{"compound": "ZrO2(-111) (monoclinic, hydroxylated, bridging OH at 4.5 nm⁻²)", "system": "N atom (bonded to 2 C and Zr, and to Zr of the surface; one of 2 alike) of intact adsorbed ZrCp(NMe2)3, adsorption density 0.75 nm⁻²", "method": "r2SCAN on r2SCAN+rVV10 geometries", "remark": "partly dissociated, with a bond stretched by over 18%; a bond of the surface opens", "atoms-in-molecules (AIM) charge on N in the ground state [e]": -1.27, "Bader atomic charge q(N) in the core-hole final state, hole charge counted [e]": -1.20, "number of electrons gained by the adsorbate on core-hole formation from Bader analysis, which overestimates the charge transfer": 0.19, "initial-state ΔBE(N 1s) range across like atoms (max − min) [eV]": 0.06}
{"compound": "Ru interstitial in a-La2O3", "system": "energetically preferred site of each cell, arithmetic mean over cells", "method": "HSE06 on r2SCAN geometries", "remark": "not checked against measurements; a learned potential made the glass; charge or spin leaves the guest in some cells", "(+/0) defect level above the top of the valence band [eV]": 3.48}
{"compound": "bare (111) surface of cubic bixbyite In2O3", "system": "O atom (bonded to H and C; donating an H bond to O) of intact adsorbed acetic acid, adsorption density 0.56 nm⁻²", "method": "PBEsol ΔSCF on r2SCAN+rVV10 geometries", "remark": "not checked against measurements; at best metastable, as a reacted form is lower", "change in oxygen 1s binding energy from that of oxygen bonded to hydrogen and carbon in AcOH vapor [eV]": -3.05}
{"compound": "melt-quenched amorphous InGaZnO4 (quench rate 3 K/ps)", "system": "O atom (neighbours Zn at 1.94 Å (which has 4 O), Zn at 1.95 Å (4 O), Zn at 2.01 Å (4 O), In at 2.11 Å (6 O)), quenched sample no. 7, free of defects, convolved with a 1 eV broadening function, energies calibrated on the observed peak of ZnO", "method": "r2SCAN with a full core hole", "remark": "not checked against measurements; a learned potential made the glass", "O K-edge absorption intensity at the top of peak 1 of 2 (as a cross section) [Mb]": 1.29, "O K-edge XANES peak height (absolute cross section, 2nd of 2 peaks) [Mb]": 0.77}
{"compound": "hydrolysis of the Y–O bond in the Y2O3 cluster model Y(OH)F(H2O)-OY(OH)2(H2O) by H2O in aqueous solution", "system": "+3 explicit H2O, pure H2O, hydrolysis", "method": "LC-ωPBE-D3(BJ)/SMD//B3LYP-D4", "remark": "this method missed its lab check; the change with temperature is unreliable; the metal has fewer neighbors than in many solids, so may react far more easily than its film; the metal may hold too few waters; ωB97M-V's barriers on metals are below measured ones; forms with a further bridge, which can be much lower, were left out", "log10 of the per-bond transition state theory rate in s⁻¹ at 80 °C in pure H2O": 7.5, "log10 of the per-bond transition state theory rate in s⁻¹ at 160 °C in pure H2O": 8.3}
{"compound": "α-quartz SiO2", "space_group": "P3221", "system": "Ge on Si's site next to interstitial Cu, charge 0, spin 1/2, about C1 symmetry, nucleus: O with 1 Si at 1.60 Å and 1 Ge at 1.76 Å, 3.75 Å from the atom with the most spin", "method": "r2SCAN on HSE06 geometries", "remark": "this charge is never the stable one", "CQ(¹⁷O) [MHz]": -6.08, "Voronoi atomic spin population ρ [electrons]": 0.020}
{"compound": "fluorine-passivated Si(100)-2×1 surface with a single F on every dimer atom", "system": "C atom (in C4F5; bonded to 2 F and C; C-F 1.31 Å, C-C 1.33 Å) of reacted hexafluorobutadiene (split into C4F5 (on Si) and F (on Si)), adsorption density 0.85 nm⁻²", "method": "HSE06 ΔSCF on r2SCAN+rVV10 geometries", "remark": "its lab check passed, but had no case like this; other products may be lower", "C 1s BE (vs. E_vac of the adsorbate-free surface, one-point calibration to experiment) [eV]": 295.02}
{"compound": "dimolybdenum nitride (Mo2N)", "space_group": "#141", "system": "Pt interstitial (Pt_i)", "method": "PBEsol on r2SCAN geometries", "remark": "not checked against measurements; the host's order may not be its lowest; the perfect host can distort, which makes this less sure; a lower, disordered structure isn't counted", "Pt defect formation energy (reference: elemental bulk Pt) [eV]": 4.40}
{"compound": "gaseous NiCl2(py)", "system": "name: dichloro(pyridine)nickel", "method": "binary-encounter-Bethe (BEB) theory on G0W0 levels//ωB97X-D3(BJ)", "remark": "not checked against measurements", "total electron ionization cross section at 12 eV [Å²]": 0.793, "total electron ionization cross section at 15 eV [Å²]": 3.27, "total electron ionization cross section at 20 eV [Å²]": 7.76, "total electron ionization cross section at 30 eV [Å²]": 14.5, "total electron ionization cross section at 50 eV [Å²]": 20.6, "total electron ionization cross section at 70 eV [Å²]": 22.1}
{"compound": "initially clean W(110) with 1.2 H atoms added per nm²", "system": "recoil ejection of W from the surface, outward normal recoil of W (10 W-W, 1 W-H surface bonds, depth 1.10 Å below the top atom), cell area 0.85 nm², 0 K", "method": "PBEsol on r2SCAN geometries", "remark": "the same calculation in r2SCAN missed its lab check on differences between elements' cohesive energies; the free atom's calculated spin isn't the real one's", "frozen-geometry removal energy E_rem of neutral W [eV]": 11.32}
{"compound": "near-interface In dangling bond back-bonded to two As and two O atoms at Al2O3 on In-terminated InAs(001)", "system": "1.0 Å into the InAs from interface 1, the upper cation-terminated (001) face of InAs against Al2O3, total charge 0, reaction: In• + H2O → In-OH + H", "method": "RPBE", "remark": "one path at one site in one model; the released atom ends up bonded, not free; the climb out of an intermediate well exceeds this barrier; more than one step, with one saddle converged; no saddle lies above both ends; not checked against measurements", "activation energy of the reverse reaction [eV]": 0.00}
{"compound": "initially bare α-Al2O3(0001), then modified (O replaced by 2 Cl: 2.9 per nm²)", "system": "recoil ejection of AlCl from the surface, kick along the outward normal to the group fragment of 1 Al and 1 Cl as a whole with ligands that it shared with its neighbours, which has 3 Al-O and 1 Cl-Al bonds to the surface and whose Al lies 2.31 Å below the highest atom, 1.37 nm² cell at 0 K, one trajectory after a recoil of 22.56 eV", "method": "r2SCAN molecular dynamics", "magnetic moment within the fragment of 1 Al and 1 Cl's atomic spheres (at 6.5 fs) [μB]": 0.00, "magnetic moment within the fragment of 1 Al and 1 Cl's atomic spheres (at 13.23 fs) [μB]": 0.00, "magnetic moment within the fragment of 1 Al and 1 Cl's atomic spheres (at 20.39 fs) [μB]": 0.00, "magnetic moment within the fragment of 1 Al and 1 Cl's atomic spheres (at 29.53 fs) [μB]": 0.36, "magnetic moment within the fragment of 1 Al and 1 Cl's atomic spheres (at 39.61 fs) [μB]": 0.56, "magnetic moment within the fragment of 1 Al and 1 Cl's atomic spheres (at 50.59 fs) [μB]": 0.51}